Simulation summary

Calculations on iridium nickel germanide (IrNi7Ge4) [P-3m1] with SevenNet-0 (machine-learned potential) yield a lowest Γ-point phonon frequency excluding acoustic modes (imaginary reported as negative) of 28.64 1/cm.
With GGA-PBEsol, we obtain for the Co-Pt-Ni compound Co6PtNi [C2/m] (uniaxial strain ∥ [100]: +2.4%, transverse dimensions constant) a mean NN distance of 2.442 Å, a minimum distance from Ni to its nearest neighbors of 2.445 Å and a first-shell Ni bond distance (max.) of 2.556 Å.
With TM, we obtain for InYPo2 [R-3m] a formation energy of -0.73 eV/atom.
With OFR2, we obtain for CoPtNi2Si5 [P3m1] a DOS within ~0.2 eV of EF of 0.383 states/eV per atom.